formula & space group & case & theory & remark & result \\
\hline
MoW₂S₅Te & P3m1, No. 156 & - & rVV10 & doubtful: the gap is so narrow that the bands may be inverted & mean electron mass 0.45 m_e \\
IrN2 & P21/c & -1.2% biaxial strain in the (010) plane & r2SCAN & - & energy relative to the unstrained cell 7.949 meV/atom; mean in-plane stress, positive in tension -11.90 GPa \\
SnNi₃ & I4/mmm, No. 139 & - & rVV10 & - & density of states within about 0.4 eV of the Fermi level 0.898 states/eV per atom \\
ordered Hg₀.₁₂₅Zn₀.₈₇₅S₀.₅Se₀.₅ & P3m1, No. 156 & - & PET-OMat-S (machine-learned potential) & - & energy of formation -0.66 eV/atom \\
CsRbLi2BrCl3 & Cm & - & PET-MAD-S 1.6 (machine-learned potential) & - & lowest optical phonon at the zone centre (negative if imaginary) 38.56 cm⁻¹ \\
GaAgMgCa & F-43m, No. 216 & - & r2SCAN & - & energy of formation -0.29 eV/atom \\
TiPS & P4/nmm & on the lattice of ZrPS & LDA & - & density of states within about 0.2 eV of the Fermi level 0.511 states/eV per atom \\
GdY3O4F4 & Cm & - & SevenNet-0 (machine-learned potential) & - & energy of formation -3.85 eV/atom \\
MgCd3Te4 & Pmm2 & - & r2SCAN & - & lowest optical phonon at the zone centre (negative if imaginary) 33.77 cm⁻¹; mean electronic relative permittivity 6.711; long-wavelength refractive index (mean over directions) 2.591 \\
ordered Ti₀.₇₅Zr₀.₂₅Ru & Pmmm, No. 47 & - & PET-MAD-S 1.6 (machine-learned potential) & - & bulk modulus 151 GPa \\
ScInAl2N4 & C2/m & +2% biaxial strain in the (001) plane & r2SCAN & - & energy relative to the unstrained cell 10.21 meV/atom; mean in-plane stress, positive in tension 8.009 GPa \\
AlScCu₂O₄ & R-3m, No. 166 & 1/1 superlattice & PBEsol & - & mean electronic relative permittivity 5.904; mean lattice thermal conductivity at 300 K 11.81 W/(m K); lattice thermal conductivity across the c axis at 300 K 11.53 W/(m K); lattice thermal conductivity along the c axis at 300 K 12.39 W/(m K); mean lattice thermal conductivity at 300 K with a single isotope of each element 11.95 W/(m K); long-wavelength refractive index (mean over directions) 2.430 \\
HgNa₂SiS₄ & I-42m, No. 121 & using the Na₂HgSiSe₄ cell parameters & HISS & without LO-TO splitting & top optical phonon 495 cm-1 \\
Sn₂Nb₃Hf & Amm2, No. 38 & - & PBEsol & doubtful: it relaxed to a cell whose proportions differ from the given one's by over 8% & density of states within about 0.4 eV of the Fermi level 0.691 states/eV per atom; shear modulus (Hill average) 76.50 GPa; Young's modulus (Hill average) 196.8 GPa; highest zone-centre vibration of the computed cell 211.3 cm⁻¹; energy of mixing from Nb2Sn and Hf2Sn in the I4/mmm structure 18.19 meV/atom; Poisson's ratio (Hill average) 0.286 \\
B₄P₃Sb & Amm2, No. 38 & [100] axis strained uniaxially by +0.75% & LDA & - & calculated band gap 0.54 eV \\
TlLiS & P3m1, No. 156 & - & PBEsol & - & bulk modulus 18 GPa \\